DFT results

r2SCAN+SOC run on Pt₂AgTe₃ [No. 164] finished: average DOS within approximately ±0.4 eV of the Fermi level = 0.303 states/eV per atom